DFT results

With r2SCAN on HSE06 geometries, we obtain for C incorporated on the Si sublattice complexed with O incorporated on the N sublattice in beta-N4Si3 (charge 0, spin 1/2, on the N site with 3 Si at a mean 1.73 Å, about Cs symmetry, nucleus: N with 1 C at 1.44 Å and 2 Si at 1.77 Å, 1.44 Å from the atom with the most spin) (remark: the sign means little, as η is near 1) an e²Qq/h (¹⁴N) of -3.01 MHz. With DD-PBE0 on HSE06 geometries, we obtain for the Al self-interstitial in AlN (aluminum nitride) (charge +2, spin 1/2, about C3v symmetry, nucleus: N with 4 Al at 1.88 to 1.90 Å, 2.71 Å from the atom with the most spin, mean of 3 alike) (remark: this charge is never the stable one; the sign means little, as η is near 1) an e²Qq/h (¹⁴N) of 0.21 MHz.